DFT results

Zr₄MgSn [I422]; PBEsol; density of states within about 0.2 eV of the Fermi level: 1.014 states/eV per atom; shear modulus (Hill average): 38.35 GPa; Young's modulus (Hill average): 101.6 GPa; elastic constant C11: 118.6 GPa; elastic constant C12: 87.34 GPa; elastic constant C13: 75.00 GPa
MoGaAs [P4/nmm]; LDA; density of states within about 0.2 eV of the Fermi level: 0.171 states/eV per atom
HfTeSe [C2/m], under 6 GPa pressure; SCAN+rVV10; density of states within about 0.2 eV of the Fermi level: 0.155 states/eV per atom
ScHfPtPd [F4̄3m]; LDA; density of states within about 0.2 eV of the Fermi level: 0.834 states/eV per atom; mean Fermi velocity: 4.786 10⁵ m/s
Au₄PdSn₃ [Pmm2]; WC; density of states within about 0.2 eV of the Fermi level: 0.422 states/eV per atom
AgIn₂Ga [Cm]; BEEF-vdW (remark: doubtful); density of states within about 0.2 eV of the Fermi level: 0.354 states/eV per atom; mean Fermi velocity: 10.03 10⁵ m/s
V₂PtSi₂ [Immm]; HISS; density of states within about 0.2 eV of the Fermi level: 0.173 states/eV per atom
SrGaN [P4/nmm]; r²SCAN; density of states within about 0.2 eV of the Fermi level: 0.164 states/eV per atom; Drude plasma energy (mean over directions): 3.415 eV; Drude plasma energy (in the basal plane): 3.933 eV; Drude plasma energy (along c): 2.011 eV; resistivity times mean free path, ρλ (mean over directions): 30.98 10⁻¹⁶ Ω m²; resistivity times mean free path, ρλ (in the basal plane): 24.88 10⁻¹⁶ Ω m²
CaHfCu2 [P4/mmm]; AM05; density of states within about 0.2 eV of the Fermi level: 0.799 states/eV per atom; mean Fermi velocity: 3.166 10⁵ m/s
Ca₂NiPtGa [Imm2], under 6 GPa pressure; PBEsol; density of states within about 0.2 eV of the Fermi level: 0.507 states/eV per atom
OsCu5 [Cmmm]; r²SCAN; density of states within about 0.2 eV of the Fermi level: 0.655 states/eV per atom
Ba₂NbO₄ [I4/mmm]; optB86b-vdW; density of states within about 0.2 eV of the Fermi level: 0.430 states/eV per atom
epsilon-Mn₄N, under 3 GPa pressure; AM05 (remark: doubtful); density of states within about 0.2 eV of the Fermi level: 0.977 states/eV per atom; spin polarisation near the Fermi level: 59.29 %; largest spin moment on one atom: 2.923 μB [observed: Mn4N (antiperovskite, Pm-3m) at ambient pressure: ordered moment 3.53 μB (powder, for Mn, 300 K, corner site Mn(I), neutron diffraction)]
LiAgAsCl₆ [C2]; PBEsol (remark: doubtful: the average over energy may be far from the value at the Fermi level itself, and can even change the other way); density of states within about 0.2 eV of the Fermi level: 0.449 states/eV per atom
Ta₄Mn [I4/m]; r2SCAN+rVV10; density of states within about 0.2 eV of the Fermi level: 0.772 states/eV per atom
CaCo₂SiPb [I4mm]; r2SCAN+rVV10; density of states within about 0.2 eV of the Fermi level: 0.362 states/eV per atom